Computed values

crystal; symmetry; case; theory; minimum direct G0W0 band gap (HSE06 starting point) [eV]; minimum direct gap minus fundamental gap (G0W0 on HSE06) [eV]; lab value
KSrBi; P4/nmm; start: HSE06; G₀W₀@HSE06; 1.79; 0.06; -
Rb2Ge2O3; R-3m; -; G₀W₀@HSE06; 3.16; 0.00; -
As2 Li2 Sr1; I4/mmm, tetragonal; start: HSE06; G₀W₀@HSE06; 1.37; 0.71; -
Ge1 Li2 Se4 Zn1; I4̄, tetragonal; start: HSE06; G₀W₀@HSE06; 3.71; 0.04; Ge1 Li2 Se4 Zn1 (monoclinic, Pc): band gap 1.86 eV